Calculated properties

When C8H24La2O20P4 [P-1] is calculated with r2SCAN+rVV10, the hole effective mass along a direction 2° from [111] is 15 m0.
We ran r2SCAN+rVV10 on lead zirconium oxide (PbZrO$_{3}$) [#148] and found that its hole effective mass in the ab plane is 0.78 m0 and its m*$_{h}$,∥c is 2.1 m0.
When monoclinic As1 Br3 Zn3 [Pm] is calculated with r2SCAN+rVV10, the hole effective mass along b is 0.15 m0, the hole effective mass at 4° from the c* axis is 2.5 m0 and the hole effective mass at 4 degrees from the crystallographic a direction is 2.6 m0.
We ran r2SCAN+U on Mn$_{2}$Cm$_{3}$Sb$_{3}$O$_{14}$ [#166] and found that its hole effective mass in the ab plane is 10 m0 and its m*$_{h}$,∥c is 8.9 m0.
When LaNi2O4 [C2/c] is calculated with r2SCAN+U, the hole effective mass at 8° from the c* axis is 2.4 m0, the hole effective mass at 8 degrees from the crystallographic a direction is 7.6 m0 and the hole effective mass along b is 9.8 m0.
When the cesium thallium mercury fluoride Cs$_{2}$TlHg$_{2}$F$_{7}$ [#139] is calculated with r²SCAN, the hole effective mass in the ab plane is 1.2 m0.
We ran r²SCAN on DyBi2O4Br [P4/mmm] and found that its hole effective mass in the ab plane is 1.1 m0 and its m*$_{h}$,∥c is 0.89 m0.
We ran r2SCAN+U+rVV10 on the cesium manganese indium chloride CsMnIn$_{2}$Cl$_{5}$ [#140] and found that its hole effective mass in the ab plane is 0.61 m0 and its m*$_{h}$,∥c is 34 m0.